Calculated properties

At the PET-MAD-S 1.6 (machine-learned potential) level, Hf2CoN (Cmcm) (uniaxial [010] strain of -2.4%, laterally clamped) shows a frequency of the lowest Γ-point optical mode (negative values denote imaginary frequencies) of 59.20 cm⁻¹.